Task: estimate the r2SCANh result for LaAgO2 (R-3m).
Answer: magnetic moment 0.00 μB per atom

Q: What does r²SCAN give for TaNi7 (P-6m2)?
A: The atomic volume is 11.3 Å³ per atom.

Q: What does r²SCAN give for Ca2SnS4 (Cmmm)?
A: The theoretical density is 3.07 g/cm3, the decomposition energy (negative if stable) is 19 meV/atom and the cohesive energy is 4.35 eV per atom.
Experiment gives Ca2SnS4 (orthorhombic, Pnma) a density of 2.9256 g/cm³ (calculated from X-ray cell).

Task: estimate the r2SCAN+U result for Cu2Ge3O8 (C2/m).
Answer: calculated lowest direct bandgap 2.08 eV

Q: What does r²SCAN give for the (110) face of NbMoC (Fdd2)?
A: The surface energy is 2.85 J m⁻².

Task: estimate the r²SCAN result for Zr6NiAl2 (P-62m).
Answer: magnetic moment 0.00 μB per atom

Task: estimate the HSE result for TiSnO4 (P-421m).
Answer: calculated band-gap energy 3.50 eV

Task: estimate the r2SCAN+rVV10 result for In4SnS8 (R3m).
Answer: formation energy -0.70 eV per atom

Q: What does r²SCAN give for Mn2Co3Ge (P-3m1)?
A: The atomic volume is 11.5 Å³ per atom.

Q: What does the study of a defect (r2SCAN, against HSE06's band edges) give for a phosphorus atom occupying a sulfur lattice site in Ag2HgSiSeS3 (Cm)?
A: The defect formation energy (DFE) with EF at the center of the band gap, under defect-favoring growth conditions is 0.99 eV and the defect formation energy E_f (most stable site, EF at mid-gap, growth conditions favoring the defect) is 0.84 eV.

Q: What does HSE give for C2O2N2Br2 (P212121)?
A: The calculated band-gap energy is 4.13 eV.

Task: estimate the r2SCAN+rVV10 result for Zr2GeAsTe2 (P-4m2).
Answer: D(EF) 0.249 per eV per atom